Calculated properties

* Zn$_2$SiGeP$_4$ [I$\bar{4}$]: DFT-PBEsol (remark: doubtful) low-frequency dielectric constant 13.2
* Na$_2$Li$_2$MgZnTe$_4$ [Cm]: DFT-PBEsol (remark: doubtful) low-frequency dielectric constant 11.0
* K$_2$RbAg$_3$O$_6$ [P2/m]: DFT-PBEsol (remark: doubtful) low-frequency dielectric constant 9.3
* H2MgHgO2F2 [Pm]: DFT-PBEsol low-frequency dielectric constant 9.3